With mBEEF, we obtain for Cu2ZrS3 [C2/m, no. 12] (remark: doubtful) a hole effective mass (harmonic mean over directions) of 1.245 m_e.